First-principles data

## BH₃* → BH₂* + H* on Rh(111) already carrying 23.8 × 10¹⁴ B adatoms/cm², 1.01 nm² cell
rev-vdW-DF2 results
remark: this method missed its lab check on clean surfaces' barriers; the surface itself rearranges; the layer rearranges into a lower form than its reference; an adsorbed state may be short-lived; the layer has a lower arrangement that the search missed; counts from the reactant's rearranged layer; the top may be too high, as its layer is in a higher form than the reactant's
activation energy (E_a) relative to the adsorbed reactant state: 0.28 eV
transition-state energy relative to the separately adsorbed products: 0.26 eV

## free pair of neutral rhodium and cesium atoms, lowest electronic state found
scalar-relativistic r²SCAN results
energy of the next electron configuration found above the lowest at 0.5 Å separation: 0.86 eV
energy of the next electron configuration found above the lowest at 0.6 Å separation: 0.33 eV
energy of the next electron configuration found above the lowest at 0.7 Å separation: 0.38 eV
energy of the next electron configuration found above the lowest at 0.8 Å separation: 0.29 eV
energy of the next electron configuration found above the lowest at 0.9 Å separation: 0.23 eV
energy of the next electron configuration found above the lowest at 2.2 Å separation: 0.60 eV

## (2×1)-reconstructed Si(100) surface with one Si–NH₂ and one Si–H per dimer, all Si–NH₂ on the same side of the row, C atom (in C9H24HfN3; bonded to 3 H and N; one of 3 alike) of the adsorbed product of the step N-H* + Hf(NEtMe)4 → N-Hf(NEtMe)3* + HNEtMe, coverage 0.85 per nm²
r²SCAN ΔSCF on r²SCAN+rVV10 geometries results
remark: its lab check passed, but had no case like this; the product may have lower forms
E_B(C 1s) (adsorbate-free surface E_vac = 0, calibrated to one experimental line): 289.64 eV

## clean (110) surface of tungsten, reaction MoCl5 → MoCl4* + Cl* at a full inhibitor layer of 2,2,6,6-tetramethyl-3,5-heptanedione (enol) (bound by Hthd → C11H19O2* + ½ H2; 1.3 per nm²), less one molecule per cell,, 1.48 nm² cell
r²SCAN+rVV10 results
remark: not checked against measurements; other bonds change too
ΔE_rxn (separated reactants → adsorbed products): -7.71 eV

## S atom occupying one Al site at a Σ11 (113)/[11̄0] symmetric tilt grain boundary in Cu3Au-type Al₃Sc, one solute atom per 1.11 nm²
RPBE results
remark: not checked against measurements
Rice-Wang ΔW_sep per solute, no solute migration to a better surface site after cleavage (< 0 embrittling): -1.13 eV

## bare NiAl(110), N atom (bonded to 2 H and N, and to Al of the surface) of intact adsorbed N2H4, coverage 1.08 per nm²
RPBE ΔSCF on r²SCAN+rVV10 geometries results
remark: its lab check passed, but had no case like this
nitrogen 1s electron binding energy below the Fermi level after calibration against a single experimental peak: 400.84 eV

## the reaction IrF* → Ir* + F* on Ir(211) precovered with 7.3 CO per nm², 1.09 nm² cell
harmonic transition-state theory on RPBE//rev-vdW-DF2 results
remark: the layer rearranges into a higher form than its reference, and a lower one may exist; the layer has a lower arrangement that the search missed
base-10 logarithm of the forward reaction rate constant in s⁻¹ at 200 °C: 2.7
base-10 logarithm of the forward reaction rate constant in s⁻¹ at 300 °C: 4.4
base-10 logarithm of the forward reaction rate constant in s⁻¹ at 400 °C: 5.5

## gaseous SiFClBr, name: bromochlorofluorosilyl radical
ωB97X-D3(BJ) results
Si–F distance: 1.594 angstrom
Si–Cl distance: 2.038 angstrom
Si–Br distance: 2.201 angstrom
angle subtended at Si by Br and Cl: 110 degrees
angle subtended at Si by Br and F: 108 degrees
angle subtended at Si by Cl and F: 108 degrees

## Al4Ca (space group I4/mmm), Al vacancy, site of multiplicity 4 and symmetry 4mm
r2SCAN meta-GGA results
defect relaxation volume (125-site supercell): -17.1 Å3

## gaseous Ga(C8H14NO)(NMe2)2 (C8H14NO has SMILES CC([O-])=CC(C)=NC(C)C), from the crystal with space group P21/c, 4 formula units per primitive cell
rev-vdW-DF2 results
dipole moment magnitude: 4.32 D
average gallium–oxygen bond length: 1.936 angstrom
average gallium–nitrogen bond length: 1.901 angstrom

## rupture of the Si–N linkage of Si(OH)₃–NH₂ (a molecular model of silicon nitride) on reaction with the F⁻ ion in water, 1 further explicit water, etchant at 1 mol/L, associative path
ωB97M-V/SMD//B3LYP-D4 results
remark: this method missed its lab check; with so few waters the separated reactants lie too high, so the etchant seems too reactive; ωB97M-V's Si-N barriers are far below those from measured etch rates
electronic part (gas phase) of the Gibbs activation barrier at 25 °C: 13.2 kJ/mol
ΔΔG‡_solv (continuum model, 25 °C): 10.4 kJ/mol
zero-point energy contribution to the Gibbs free energy of activation at 25 °C: -2.9 kJ/mol
thermal enthalpy contribution to ΔG‡ at 25 °C: -3.6 kJ/mol
−TΔS‡ at 25 °C: 7.6 kJ/mol

## a-Zr₂Al₂O₇, reaction Al-O + H2O → Al-OH + H-O of one molecule with one Al-O bond, at one 1.82 Å bond picked as typical, with the attacked Al bonded to 5 O, and the leaving O to 1 Al and 2 Zr at angles of 108° and 136° to the bond, in the product
r²SCAN+rVV10 results
remark: a learned potential made the glass; other bonds change too; the attacked bond doesn't fully break
r(Al_attacked–O_leaving): 1.98 angstrom
distance of the molecule's oxygen atom from the attacked aluminum atom: 2.06 angstrom
distance between the O of the molecule and the transferred H: 3.52 angstrom
interatomic distance between the departing O and the migrating H: 0.98 angstrom

## Mo(NH3)Br4 adsorbed on Mo/N-terminated β-Mo2N(001)
rev-vdW-DF2 results
net atoms-in-molecules (AIM) charge of the adsorbate: -1.02 e
ΔΦ upon adsorption (1 adsorbate per 1.08 nm²): -0.78 eV
highest harmonic vibrational frequency of the adsorbate: 3453 cm-1

## the gas-phase dissociation SiMe2(NEt2)⁻ → SiMe2⁻ + NEt2
ωB97M-V//ωB97X-D3(BJ) results
remark: not checked against measurements
energy of dissociation at 0 K: 3.35 eV

## gaseous SiH(NEt2)⁻, doublet, anion of: (diethylamido)hydridosilicon
ωB97X-D3(BJ) results
remark: more diffuse functions might bind the anion more
vibrational zero-point energy: 3.955 eV

## InP (110) surface, bare before adsorption, with 5.4 × 10¹⁴ Cl atoms/cm² adsorbed, removal of one surface atom as InCl(g), 1.47 nm² cell
rev-vdW-DF2//r²SCAN+rVV10 results
remark: not checked against measurements; a rebuilt layer, which a real surface needn't reach; an upper bound
energy of removal at the most favourable site found, using surface ligands where any are needed: 2.14 eV